Computed values

crystal	symmetry	system	functional	formation energy [eV]
Mg3Ta2O8	Cmce	neutral O vacancy, site 16g at 0.24 0.12 0.49, O-rich	DFT-r2SCAN	6.28